[the study of doping limits (r2SCAN+rVV10, against HSE06's band edges)] ScInSi2Se6 (R3, #146): p-type pinning energy relative to the VBM = 0.69 eV, n-type Fermi-level limit below EC = 0.11 eV, higher of the two doping limits, each measured into the gap from its band edge = 0.69 eV
[hybrid DFT (HSE06)] Cs6Cu3MnTa2Se4S8 (Fddd, #70): calculated smallest direct gap = 1.23 eV, calculated fundamental gap including spin–orbit effects = 1.13 eV